Within r2SCAN, MnIr8 (I4/mmm) is found to have a mass per unit volume of 20.87 g/cm³, an E$_{hull}$ (compound itself excluded from the hull) of 26 meV atom⁻¹, an atomisation energy per atom of 6.79 eV/atom and a total density of states (TDOS) at E$_F$ of 0.71 per eV per atom.
Mn$_2$HF$_3$ (No. 10) was studied in r2SCAN+U, where its mass per unit volume equals 3.75 g/cm³ and its E$_{hull}$ (compound itself excluded from the hull) equals 31 meV atom⁻¹.
ZnAgKTe$_2$ (No. 62) was studied in r2SCAN+rVV10, where its mass per unit volume equals 5.47 g/cm³, its E$_{hull}$ (compound itself excluded from the hull) equals 21 meV atom⁻¹ and its atomisation energy per atom equals 2.80 eV/atom.
Ag$_2$SiO$_3$ (No. 36) was studied in r2SCAN, where its mass per unit volume equals 6.01 g/cm³, its E$_{hull}$ (compound itself excluded from the hull) equals 43 meV atom⁻¹ and its atomisation energy per atom equals 4.70 eV/atom. As measured, Ag2SiO3 (orthorhombic, P212121) has a density of 6070 kg/m³.
Within r2SCAN+U, CoFe3Rh8O16 (Cm) is found to have a mass per unit volume of 6.93 g/cm³.
Within r2SCAN, ordered ScSe$_{0.5}$S$_{0.5}$ (No. 187) is found to have a mass per unit volume of 4.32 g/cm³, an E$_{hull}$ (compound itself excluded from the hull) of 92 meV atom⁻¹, an atomisation energy per atom of 5.31 eV/atom and a total density of states (TDOS) at E$_F$ of 0.54 per eV per atom.
Within r2SCAN+rVV10, LaCaAs$_2$ (No. 123) is found to have a mass per unit volume of 4.86 g/cm³, an E$_{hull}$ (compound itself excluded from the hull) of 180 meV atom⁻¹, an atomisation energy per atom of 4.52 eV/atom and a total density of states (TDOS) at E$_F$ of 0.99 per eV per atom.
Within optB86b-vdW, Pb8S11 (C2) is found to have a mass per unit volume of 6.75 g/cm³ and an E$_{hull}$ (compound itself excluded from the hull) of 21 meV atom⁻¹.
TiMgScB$_6$ (No. 183) was studied in r2SCAN, where its mass per unit volume equals 3.58 g/cm³, its E$_{hull}$ (compound itself excluded from the hull) equals 14 meV atom⁻¹, its atomisation energy per atom equals 6.01 eV/atom and its total density of states (TDOS) at E$_F$ equals 0.19 per eV per atom.
Within PBEsol, Ga$_{10}$MgLiO$_{16}$ (No. 20) is found to have a mass per unit volume of 5.70 g/cm³, an E$_{hull}$ (compound itself excluded from the hull) of 27 meV atom⁻¹ and a total density of states (TDOS) at E$_F$ of 0.04 per eV per atom.
GaCs$_2$P (No. 69) was studied in r2SCAN, where its mass per unit volume equals 4.05 g/cm³, its E$_{hull}$ (compound itself excluded from the hull) equals 90 meV atom⁻¹, its atomisation energy per atom equals 2.29 eV/atom and its total density of states (TDOS) at E$_F$ equals 0.27 per eV per atom.
rock-salt NbC was studied in r2SCAN, where its mass per unit volume equals 7.74 g/cm³, its E$_{hull}$ (compound itself excluded from the hull) equals 7 meV atom⁻¹, its atomisation energy per atom equals 7.66 eV/atom and its total density of states (TDOS) at E$_F$ equals 0.35 per eV per atom. Experiment gives it a density of 7.8 g/cm³ (298 K) and a cohesive energy of 8.16 eV per atom (NaCl type).